Calculated properties

We ran r2SCAN meta-GGA on Cu5Se7Si2 (C2) and found that its mean Bader basin volume (Cu) is 14.8 Å³, its mean Bader basin volume (Si) is 9.8 Å³ and its mean Bader basin volume (Se) is 27.8 Å³.

When Ni2Cu2Ga intermetallic (C2/m) is calculated with r2SCAN meta-GGA, the field gradient Vzz (Ni) is -2.35 ×10²¹ V/m², the field gradient's asymmetry (Ni) is 0.72, the quadrupole coupling size (Ni) is 9.22 MHz, the highest NQR line (Ni) is 4.99 MHz, the field gradient Vzz (Cu) is 1.19 ×10²¹ V/m² and the field gradient's asymmetry (Cu) is 0.89.

When Pd7SnBi2P2 (I4/mmm) is calculated with r2SCAN meta-GGA, the unscreened plasma energy of free electrons is 4.49 eV, the least unscreened plasma energy over polarisations is 2.05 eV, the lowest plasmon is 14.17 eV, the plasmonic quality −ε1/ε2 at 633 nm is 0.56, the sunlight absorbed by an opaque piece is 32 % and the daylight through a 10 nm film is 21 %.

We ran r²SCAN shifted to the HSE06 gap+SOC on Cs3Na2I5 (Immm) and found that its refractive index at 589 nm (along a) is 1.84, its refractive index at 589 nm (along b) is 1.85 and its refractive index at 589 nm (along c) is 1.85.